Computed values

formula	space group	case	functional	remark	result
HfNbCSn	P-3m1, No. 164	-	r²SCAN	-	average DOS within approximately ±0.2 eV of the Fermi level 0.337 states/eV per atom
Ti2Ru	Cmcm, No. 63	(001) facet, film 11.0 angstroms in thickness	r²SCAN	-	average DOS within approximately ±0.2 eV of the Fermi level 1.011 states/eV per atom
AuBiTe	P213, No. 198	(001) facet, film 13.8 angstroms in thickness	HSE12s	-	average DOS within approximately ±0.2 eV of the Fermi level 0.368 states/eV per atom
CaY3	-	(0001) slab, t_film ≈ 11 Å, surface ∥ parent {0001}_hex, Mg replacing the outermost Ca	LDA+SOC	-	average DOS within approximately ±0.2 eV of the Fermi level 2.322 states/eV per atom
Rh2Ni3	-	(0001) slab, around 10 Å thick, {111} surface in the parent cubic setting	HISS	-	average DOS within approximately ±0.2 eV of the Fermi level 0.378 states/eV per atom; spin polarisation of the electronic states near the Fermi level -26.50 %; largest atomic spin magnetic moment 1.041 μ_B
V3Ga2	P4/mbm, No. 127	(100) facet, film 9.8 angstroms in thickness	HSE06	-	average DOS within approximately ±0.2 eV of the Fermi level 0.509 states/eV per atom
VMoMnFeAl	R3m, No. 160	-	HSE06	-	average DOS within approximately ±0.2 eV of the Fermi level 0.377 states/eV per atom
Ba3Pd3Cu	-	(001) slab, about 15 Å thick, orientation given in the ordered crystal's axes, with gold in place of the outermost palladium	PBEsol	-	average DOS within approximately ±0.2 eV of the Fermi level 0.633 states/eV per atom
NbNi3	-	(0001) slab, ~13 Å thick, outermost Nb replaced by V	HSE06	-	average DOS within approximately ±0.2 eV of the Fermi level 0.178 states/eV per atom; spin polarisation of the electronic states near the Fermi level 4.72 %; largest atomic spin magnetic moment 2.217 μ_B
Fe5Co4Ni	P4/m	(110) surface, 8.8 Å film	r²SCAN+rVV10	-	average DOS within approximately ±0.2 eV of the Fermi level 0.593 states/eV per atom; spin polarisation of the electronic states near the Fermi level -50.27 %; largest atomic spin magnetic moment 3.299 μ_B
CoPdNi3	Cm, No. 8	-	r²SCAN	-	average DOS within approximately ±0.2 eV of the Fermi level 1.050 states/eV per atom; spin polarisation of the electronic states near the Fermi level -74.70 %; largest atomic spin magnetic moment 2.057 μ_B
FeGeOS	P212121	(010) surface, 7.2 Å film	r²SCAN	-	average DOS within approximately ±0.2 eV of the Fermi level 0.383 states/eV per atom; spin polarisation of the electronic states near the Fermi level -3.47 %; largest atomic spin magnetic moment 3.032 μ_B
Mg5Sc4	I4/mmm	-	HSE06	-	average DOS within approximately ±0.2 eV of the Fermi level 0.827 states/eV per atom
V8Ir	I4/mmm, No. 139	(100) facet, film 8.9 angstroms in thickness	PBEsol	-	average DOS within approximately ±0.2 eV of the Fermi level 1.250 states/eV per atom
RhNiCu4	P4/mmm, No. 123	(110) facet, film 7.3 angstroms in thickness	PBEsol	doubtful	average DOS within approximately ±0.2 eV of the Fermi level 0.999 states/eV per atom
Co2Ag2Cu	-	(001) film, about 11 Å thick (on the ordered crystal's own axes)	HSE06	-	average DOS within approximately ±0.2 eV of the Fermi level 0.254 states/eV per atom; spin polarisation of the electronic states near the Fermi level -17.71 %; largest atomic spin magnetic moment 2.042 μ_B
Sc4PtCu2Al	R-3m, No. 166	(11-20) facet, film 4.6 angstroms in thickness	PBEsol	-	average DOS within approximately ±0.2 eV of the Fermi level 1.086 states/eV per atom
Sc5Ag4Zn	P4/mmm	(101) surface, 6.6 Å film	PBEsol	doubtful	average DOS within approximately ±0.2 eV of the Fermi level 1.199 states/eV per atom
Mg2La3Pt2AuIn	Amm2, No. 38	(010) facet, film 13.2 angstroms in thickness	HSE06	-	average DOS within approximately ±0.2 eV of the Fermi level 0.636 states/eV per atom
Ti5Pt4Pd	P4/mmm, No. 123	(110) facet, film 5.9 angstroms in thickness	r²SCAN	-	average DOS within approximately ±0.2 eV of the Fermi level 1.243 states/eV per atom
Ir5Pt	P4/mmm, No. 123	(110) facet, film 3.8 angstroms in thickness	PBEsol	doubtful	average DOS within approximately ±0.2 eV of the Fermi level 1.760 states/eV per atom
BaAuIn2Si	I4mm, No. 107	-	PBEsol	-	average DOS within approximately ±0.2 eV of the Fermi level 0.349 states/eV per atom; Voigt–Reuss–Hill shear modulus 29.30 GPa; E_Hill 75.97 GPa; stiffness matrix element C11 82.35 GPa; stiffness matrix element C12 49.34 GPa; stiffness matrix element C13 48.95 GPa
CoNiSi	Pnma, No. 62	(110) facet, film 4.4 angstroms in thickness	PBEsol+SOC	-	average DOS within approximately ±0.2 eV of the Fermi level 1.025 states/eV per atom; largest atomic spin magnetic moment 1.223 μ_B; max. abs. orbital moment on a single atom 0.065 μ_B
HfNb3C2N2	Cm, No. 8	(010) facet, film 6.1 angstroms in thickness	PBEsol	doubtful: the cells may differ in a second way, such as a distortion that only some of them made, so their differences needn't come from the stated change	average DOS within approximately ±0.2 eV of the Fermi level 0.525 states/eV per atom